Computed values

crystal & case & theory & remark & result \\
\hline
a-HfO₂ with an OH site density of 6.7 sites/nm² & reaction O-[C6H11]* + MoCl5 → O-MoCl4* + [C6H11]Cl at a full inhibitor layer of 3-hexyne (bound by hexyne + H* → C6H11*; 2.5 per nm²), 1.19 nm² slab cell, gas phase at 10 Pa & transition-state theory on optB88-vdW//r2SCAN+rVV10 & not checked against measurements; an unconfirmed saddle; one patch of a glass that a learned potential made; the adsorbed precursor is ionized, so this holds only at about one per cell; with estimated vibrations & log10 of the surface reaction rate constant relative to the adsorbed state, k in s⁻¹, T = 400 °C 2.5 \\
amorphous Al2O3 with 7.2 OH per nm² & reaction O-H* + HfCp2Cl2 → O-Hf(C5H5)Cl2* + CpH (HfCp2Cl2 = dichlorobis(cyclopentadienyl)hafnium), 1.11 nm² cell, gas at 10 Pa & transition-state theory on HSE06-D3(BJ)//r2SCAN+rVV10 & r2SCAN+rVV10 missed its lab check on sticking probabilities; one patch of a glass that a learned potential made; the slab has a lower form; with estimated vibrations & log10 of the surface reaction rate constant relative to the adsorbed state, k in s⁻¹, T = 250 °C 3.4 \\
clean TiN(100) & reaction [C2H6N]* + Ru(PhEt)(Et-chd) → [C2H6N]Ru(PhEt)* + Et-chd (Ru(PhEt)(Et-chd) = (1-ethyl-1,4-cyclohexadiene)(ethylbenzene)ruthenium) at a full inhibitor layer of bis(dimethylamino)dimethylsilane (bound by SiMe2(NMe2)2 → SiC4H12N* + C2H6N*; 1.1 per nm²), less one molecule per cell,, 1.78 nm² slab cell, gas phase at 10 Pa & transition-state theory on optB88-vdW//r2SCAN+rVV10 & not checked against measurements; from a constrained structure, not a true saddle; its electronic state is in doubt; with estimated vibrations & log10 of the surface reaction rate constant relative to the adsorbed state, k in s⁻¹, T = 250 °C -22.5 \\
pristine Mo(110) & reaction TaCl5 → TaCl4* + Cl* at a full inhibitor layer of butanethiol (bound by BuSH → C4H9S* + ½ H2; 5.9 per nm²), less one molecule per cell,, 1.54 nm² slab cell, gas phase at 10 Pa & transition-state theory on rev-vdW-DF2//r2SCAN+rVV10 & not checked against measurements; from a constrained structure, not a true saddle; its electronic state is in doubt; the adsorbed precursor is ionized, so this holds only at about one per cell; the top may be a constrained point on the way into the layer; with estimated vibrations & log10 of the surface reaction rate constant relative to the adsorbed state, k in s⁻¹, T = 400 °C 6.0 \\
amorphous SiO2 with 4.1 OH per nm² & reaction O-[C6H15Si]* + Ru(EtCp)2 → O-Ru(EtCp)* + [C6H15Si]EtCp (Ru(EtCp)2 = bis(ethylcyclopentadienyl)ruthenium) at a full inhibitor layer of butyl(dimethylamino)dimethylsilane (bound by SiMe2(nBu)(NMe2) + H* → SiC6H15* + C2H7N; 2.1 per nm²), less one molecule per cell,, 1.45 nm² cell, gas at 10 Pa & transition-state theory on optB88-vdW//r2SCAN+rVV10 & not checked against measurements; a higher saddle may lie on the way; from a constrained structure, not a true saddle; one patch of a glass that a learned potential made; the slab has a lower form; with estimated vibrations & log10 of the surface reaction rate constant relative to the adsorbed state, k in s⁻¹, T = 250 °C -27.1 \\
a-Ta₂O₅ with an OH site density of 4.7 sites/nm² & reaction O-H* + MoCl5 → O-MoCl4* + HCl at a full inhibitor layer of (dimethylamino)trimethylsilane (bound by SiMe3(NMe2) + H* → SiC3H9* + C2H7N; 3.9 per nm²), 1.27 nm² slab cell, gas phase at 10 Pa & transition-state theory on rev-vdW-DF2//r2SCAN+rVV10 & not checked against measurements; a surface atom is drawn up, over an unknown barrier; from a constrained structure, not a true saddle; one patch of a glass that a learned potential made; the slab has a lower form; with estimated vibrations & log10 of the surface reaction rate constant relative to the adsorbed state, k in s⁻¹, T = 400 °C -19.0 \\
pristine Ru(0001) & reaction HfCp2Me2 → C12H15Hf* + H* (by C-H scission; HfCp2Me2 = bis(cyclopentadienyl)dimethylhafnium), 1.01 nm² slab cell, gas phase at 10 Pa & transition-state theory on rev-vdW-DF2//r2SCAN+rVV10 & this method missed its lab check on sticking probabilities; a lower path may exist; with estimated vibrations & log10 of the surface reaction rate constant relative to the adsorbed state, k in s⁻¹, T = 250 °C 7.2 \\
a-Si₃N₄ slab terminated by NH₂ (4.3 nm⁻²) and NH (4.3 nm⁻²) & reaction N-H* + Hf(NMe2)4 → N-Hf(NMe2)3* + HNMe2 (Hf(NMe2)4 = tetrakis(dimethylamido)hafnium) at a full inhibitor layer of benzotriazole (bound by benzotriazole + NH2* → C6H4N3* + NH3; 3.4 per nm²), 1.16 nm² slab cell, gas phase at 10 Pa & transition-state theory on HSE06-D3(BJ)//r2SCAN+rVV10 & not checked against measurements; from a constrained structure, not a true saddle; its edge-sharing tetrahedra may be unusually reactive; one patch of a glass that a learned potential made; the slab has a lower form; with estimated vibrations & log10 of the surface reaction rate constant relative to the adsorbed state, k in s⁻¹, T = 250 °C -33.0 \\
pristine W(110) & reaction Ru(tmm)(CO)3 → Ru(tmm)(CO)2* + CO* (Ru(tmm)(CO)3 = tricarbonyl(trimethylenemethane)ruthenium) at a full inhibitor layer of pyridine (bound by pyridine → C5H4N* + ½ H2; 4.7 per nm²), less one molecule per cell,, 1.48 nm² slab cell, gas phase at 10 Pa & transition-state theory on rev-vdW-DF2//r2SCAN+rVV10 & not checked against measurements; from a constrained structure, not a true saddle; with estimated vibrations & log10 of the surface reaction rate constant relative to the adsorbed state, k in s⁻¹, T = 250 °C -7.3 \\
wurtzite CoO(0001) with 5.7 bridging OH per nm² (a model of native cobalt oxide) & reaction O-H* + Ru(EtCp)2 → O-Ru(EtCp)* + EtCpH (Ru(EtCp)2 = bis(ethylcyclopentadienyl)ruthenium) at a full inhibitor layer of acetylacetone (enol) (bound by Hacac + OH* → C5H7O2* + H2O; 2.8 per nm²), 1.40 nm² slab cell, gas phase at 10 Pa & transition-state theory on rev-vdW-DF2//r2SCAN+rVV10 & not checked against measurements; a higher saddle may lie on the way; an unconfirmed saddle; other bonds change too; this method nearly closes the oxide's gap; with estimated vibrations & log10 of the surface reaction rate constant relative to the adsorbed state, k in s⁻¹, T = 250 °C -23.5 \\
bare Cu(111) & reaction Hf(NMe2)4 → Hf(NMe2)3* + NMe2* (Hf(NMe2)4 = tetrakis(dimethylamido)hafnium) at a full inhibitor layer of butylamine (bound by BuNH2 → C4H10N* + ½ H2; 6.1 per nm²), 1.48 nm² cell, gas at 10 Pa & transition-state theory on optB88-vdW//r2SCAN+rVV10 & not checked against measurements; a surface atom is drawn up, over an unknown barrier; from a constrained structure, not a true saddle; its electronic state is in doubt; with estimated vibrations & log10 of the surface reaction rate constant relative to the adsorbed state, k in s⁻¹, T = 250 °C -24.8 \\
a-TiO₂ with an OH site density of 4.1 sites/nm² & reaction O-H* + MoCl5 → O-MoCl4* + HCl at a full inhibitor layer of aniline (bound by aniline + OH* → C6H6N* + H2O; 2.7 per nm²), 1.46 nm² slab cell, gas phase at 10 Pa & transition-state theory on optB88-vdW//r2SCAN+rVV10 & not checked against measurements; from a constrained structure, not a true saddle; its electronic state is in doubt; one patch of a glass that a learned potential made; the products lie above the transition state; with estimated vibrations & log10 of the surface reaction rate constant relative to the adsorbed state, k in s⁻¹, T = 400 °C 5.4 \\
Si(100)-(2×1) with H-Si-Si-H surface dimers (one H per dimer atom) & reaction MoCl5 → MoCl5* (in which the surface's Si-Si bond parts), 1.18 nm² slab cell, gas phase at 10 Pa & transition-state theory on HSE06-D3(BJ)//r2SCAN+rVV10 & r2SCAN+rVV10 missed its lab check on sticking probabilities; a spin crossing wasn't calculated; a structure isn't fully relaxed; other bonds change too; with estimated vibrations & log10 of the surface reaction rate constant relative to the adsorbed state, k in s⁻¹, T = 250 °C 5.6 \\